SiO2 on Si(110) (model 2), O atom (bonded to 2 Si at 1.61 to 1.62 Å with an angle of 120°; 3.3 Å from the defect's centre; 0.5 Å into the amorphous SiO2 from the interface) at a Si dangling bond (backed by three Si, a centre of the Pb family) (charge -1; 1.8 Å into the Si from the interface) in a stack / DFT-HSE06 (remark: one small model of the interface) / ground-state O partial charge from intrinsic atomic orbitals -0.90 e